r²SCAN + transition-state theory with an assumed prefactor gives Re2Al (space group No. 139) (ideal stoichiometry) (remark: this method missed its lab check on diffusion in compounds; the path's top is no true saddle, so the barrier is a little low; a lower path may exist) an Ea(Re, ⊥ c, 300 °C) for net transport, non-tracer of 4.84 eV, a log10 of the mass-transport (not tracer) diffusion coefficient of Re in cm²/s at 100 °C in the basal plane of -66.0, a log10 of the mass-transport (not tracer) diffusion coefficient of Re in cm²/s at 300 °C in the basal plane of -43.2, a log10 of the mass-transport (not tracer) diffusion coefficient of Re in cm²/s at 400 °C in the basal plane of -36.8, a basal-plane Arrhenius prefactor of the net-transport diffusivity of Re, not tracer of 0.3 cm²/s and a basal-plane activation volume ΔV* of the net-transport diffusion coefficient of Re (not the tracer coefficient) of 1.03 atomic volumes.